DFT results

α-NaN3 by WC => ΔE relative to R-3m 0.07 meV/atom
hexagonal Bi (P63/mmc) by rSCAN (remark: doubtful: it includes the strain energy of another functional's geometry) => ΔE relative to R-3m 231.1 meV/atom
InTlS2-III by DFT (LDA) (remark: doubtful: it includes the strain energy of another functional's geometry) => ΔE relative to R-3m -2.67 meV/atom
cubic CaSi2 (Fm-3m) by MACE-MPA-0 (machine-learned potential) => ΔE relative to R-3m 943.2 meV/atom